Simulation summary

| Formula | Theory | Remark | Desorption rate constant at 200 °C, log10(k/s⁻¹) | Desorption rate constant at 300 °C, log10(k/s⁻¹) | Desorption rate constant at 400 °C, log10(k/s⁻¹) |
|---|---|---|---|---|---|
| AlI3 adsorbate on NiAl(100), Al-terminated | detailed balance with unit sticking on optB88-vdW//rev-vdW-DF2 | the same calculation in rev-vdW-DF2 missed its lab check on binding energies; some starts fell apart, so it may be short-lived | -16.6 | -10.9 | -6.9 |
| Al(EtCp)I2 adsorbed on Al-terminated Ni2Al3(10-11) | detailed balance with unit sticking on optB88-vdW//rev-vdW-DF2 | the same calculation in rev-vdW-DF2 missed its lab check on binding energies; an adsorbate's ring lies on the surface, and has nearly left its metal; some starts fell apart, so it may be short-lived | -14.0 | -8.3 | -4.4 |